Crystal, Symmetry, System, Method, Remark, Formation energy E_f [eV]
MgCu₂In, #194, "Mg_In× defect, 32-atom cell, from the pure elements", HSE06 hybrid DFT, doubtful: it includes the strain energy of another functional's geometry, 0.19